DFT results

γ′-TaCo<sub>3</sub>(111), film 6.2 angstroms in thickness by PBE (remark: doubtful: it includes the strain energy of another functional's geometry) => surface energy 2.8 J/m²
ZrAl3-type Pd<sub>3</sub>Tl [I4/mmm], neutral Pd vacancy (site 1 of 3), calculated in a cell of 32 atoms by r²SCAN+D3(BJ)-ATM => density of states within about 0.4 eV of the Fermi level 0.383 states/eV per atom
NbCl4 [C2/m] by PBE+D3(BJ) => energy of formation -1.4 eV per atom [experiment: formation enthalpy = -694.5 kJ/mol (298 K)]
Ca<sub>3</sub>Ga<sub>8</sub> [Immm], Zn incorporated on the Ga sublattice (site 2 of 4), 12.5% Zn substitution by r2SCAN => density of states within about 0.4 eV of the Fermi level 0.314 states/eV per atom